{"compound": "polar o-HfO2 with 6.25% of the cations replaced by Lu and 1.56% of the O sites left vacant as compensation", "system": "stress-free, one quasi-random Hf30Lu2O63 cell, uniform polarization reversal through the tetragonal structure", "method": "r²SCAN+rVV10", "remark": "the tetragonal structure is distorted", "volume per cation site (at the transition state) [Å³]": 33.41, "calculated band gap (at the transition state) [eV]": 4.41}
{"compound": "reaction WOCl4(AsH3)(g) + e⁻ → WCl4(AsH3)⁺(g) + O(g) + 2e⁻", "method": "PBE0-D3(BJ)//ωB97X-D3(BJ)", "remark": "not checked against measurements", "thermochemical threshold energy at 0 K [eV]": 13.30}
{"compound": "aqueous-phase silicon–nitrogen bond hydrolysis assisted by NH3 in silicon nitride modeled as the SiF3-NHSiH3 cluster", "system": "3 further explicit waters, etchant at 1 mol/L, associative path", "method": "ωB97M-V/SMD//B3LYP-D4", "remark": "this method missed its lab check; in ωB97M-V/SMD it lies below a neighboring minimum, so is no barrier from that side", "Gibbs energy of the second transition state relative to the separated reactants (2 H transfers, 25 °C) [kJ/mol]": 4.9, "Gibbs energy of the fourth transition state relative to the separated reactants (H transfer, 25 °C) [kJ/mol]": -14.7, "Gibbs energy of the fifth transition state relative to the separated reactants (Si-N breaks, 25 °C) [kJ/mol]": -10.6}
{"compound": "MoF6* + Si* → MoF5* + SiF* on Mo(110)", "method": "optB88-vdW//rev-vdW-DF2", "remark": "this method puts whole depositions too far uphill; an adsorbed state has a lower form, perhaps behind a barrier", "reaction energy (each species adsorbed separately) [eV]": -1.99}
{"compound": "symmetrical tilt grain boundary (11-27)[1-100] in hcp rhenium", "method": "DFT-r2SCAN", "remark": "this method missed its lab check; may depend on the cell's size", "grain boundary energy [J/m²]": 1.636, "excess volume per area [Å]": 0.22}
{"compound": "a-HfO2 (6.7 OH/nm²)", "system": "dichlorobis(cyclopentadienyl)hafnium adsorbed on a full inhibitor layer of (dimethylamino)trimethylsilane (bound by SiMe3(NMe2) + H* → SiC3H9* + C2H7N; 2.5 per nm²), 1.19 nm² cell", "method": "optB88-vdW//r²SCAN+rVV10", "remark": "not checked against measurements; one patch of a glass that a learned potential made", "molecular adsorption energy (negative if bound) [eV]": -1.04}
{"compound": "aqueous cleavage of the Ga-O bond of Ga(OH)2(H2O)-OSn(OH)3 (a cluster model of an oxide of In, Ga, Zn or Sn, such as IGZO or ITO) by water", "system": "3 further explicit waters, in pure water, hydrolysis", "method": "r²SCAN-D4/SMD//B3LYP-D4", "remark": "this method missed its lab check; includes the metal's uptake of water; the metal may hold too few waters; forms with a further bridge, which can be much lower, were left out", "Gibbs energy of the reactant complex relative to the separated reactants (25 °C) [kJ/mol]": -55.3, "Gibbs energy of the transition state relative to the separated reactants (Ga-O breaks, 25 °C) [kJ/mol]": -29.3, "Gibbs energy of the product complex relative to the separated reactants (25 °C) [kJ/mol]": -51.5}
{"compound": "S-doped InAs (F-43m, 6.25% of As sites substituted, 1.1×10²¹ cm⁻³)", "system": "periodic array of neutral dopants, at the undoped r2SCAN+rVV10 lattice, no spin-orbit coupling", "method": "HSE06 on r²SCAN geometries", "remark": "this method missed its lab check; the sampled k-points may miss some valleys", "Fermi level above the valence band edge [eV]": 1.792, "rise of the absorption edge [eV]": 1.529, "optical effective mass of the electrons [m_e]": 0.249, "unscreened plasma energy [eV]": 2.48}
{"compound": "gas-phase reaction AlMeF2 → AlMeF + F", "method": "PBE0-D3(BJ)", "remark": "not checked against measurements", "bond dissociation enthalpy at 298 K [kJ/mol]": 634.1, "reaction entropy at 298 K and 1 bar [J/(mol K)]": 146}
{"compound": "hexagonal gallium mononitride", "system": "diffusion of interstitial As, path: the lowest for long-range travel within one plane, charge +3", "method": "DFT-r2SCAN", "remark": "a rival form or path lies close; not checked against measurements", "migration barrier at a hydrostatic volume change of -1.5% [eV]": 0.990, "migration barrier at a hydrostatic volume change of +1.5% [eV]": 0.972, "migration barrier at +2% biaxial strain in the (001) plane [eV]": 0.603, "migration barrier at -1% strain under uniaxial stress along [100] in the most favourable orientation [eV]": 1.021, "migration barrier at +1% strain under uniaxial stress along [100] in the most favourable orientation [eV]": 0.882}
{"compound": "gas-phase ion-pair formation e⁻ + TaMeCl2 → TaCl2⁺ + CH3⁻ + e⁻", "method": "B2GP-PLYP-D3(BJ)//ωB97X-D3(BJ)", "remark": "not checked against measurements; a ground state's spin is unsure", "thermochemical threshold energy at 0 K [eV]": 10.77}
{"compound": "Mg-doped layered hexagonal ZnO (33.3% of cation sites, layers held flat)", "system": "clamped to the wurtzite phase's (0001) plane at +3% biaxial strain, one quasi-random Zn32Mg16O48 cell", "method": "HSE06 on r²SCAN+rVV10 geometries", "remark": "not checked against measurements", "energy relative to the wurtzite film [meV per formula unit]": 91.6}